When Li3TmCuO4 [P-1, No. 2] is calculated with a learned potential, the energy difference E_alt − E_crystal for the most stable alternative structure found by a search (both relaxed solely with a machine-learning potential) is -49 meV atom⁻¹.
When AuSb8 [P-3m1, No. 164] is calculated with a learned potential, the energy difference E_alt − E_crystal for the most stable alternative structure found by a search (both relaxed solely with a machine-learning potential) is -14 meV atom⁻¹.
We ran a learned potential on PbBeO2 [C2221, No. 20] and found that its energy difference E_alt − E_crystal for the most stable alternative structure found by a search (both relaxed solely with a machine-learning potential) is -128 meV atom⁻¹.
We ran a learned potential on CuAl2-type Mo2B and found that its energy difference E_alt − E_crystal for the most stable alternative structure found by a search (both relaxed solely with a machine-learning potential) is -3 meV atom⁻¹.
When BaSi5 [P6/mmm, No. 191] is calculated with a learned potential, the energy difference E_alt − E_crystal for the most stable alternative structure found by a search (both relaxed solely with a machine-learning potential) is -104 meV atom⁻¹.